Calculated properties

r²SCAN+rVV10 run on ZrTaSe3Te (space group P3m1), pressurized to 4 GPa (remark: without LO-TO splitting) finished: highest zone-center phonon frequency = 277 cm⁻¹